DFT results

Q: What does DFT-HSE06 give for ScGa2AlO6 in C2/m?
A: The mean distance from the Ga site to its 5 nearest neighbours is 1.987 Å.